Computed values

1. MoMnHgAl9 [P-6m2]: optB88-vdW calculated energy gap 0.00 eV